Task: estimate the PBEsol on HSE06 geometries result for the P-P pair (P_{Si}–P_{C}) in 4H-carborundum (4H polytype, charge +1, spin 1/2, on the hexagonal site of C and the quasi-cubic site of Si, about Cs symmetry, nucleus: Si with 4 C at 1.87 to 1.91 Å, 3.11 Å from the atom with the most spin, mean of 2 alike) (remark: this charge is never the stable one; rough, as it's sensitive to the k-mesh; the isotropic part lacks core polarization).
Answer: isotropic hyperfine interaction with the ²⁹Si nucleus -19.5 MHz and ²⁹Si anisotropic hyperfine parameter b (with A∥ = a + 2b) -1.16 MHz

Task: estimate the PBEsol on HSE06 geometries result for the Cl-Se pair (Cl_{i}–Se_{Si}) in Si (elemental silicon) (charge 0, spin 1/2, about Cs symmetry, nucleus: Si with 4 Si at 2.35 to 2.37 Å, 5.82 Å from the atom with the most spin, mean of 2 alike) (remark: probably depends on the cell's size; sensitive to the k-mesh; the isotropic part lacks core polarization).
Answer: isotropic hyperfine interaction with the ²⁹Si nucleus -19.1 MHz and ²⁹Si anisotropic hyperfine parameter b (with A∥ = a + 2b) -0.29 MHz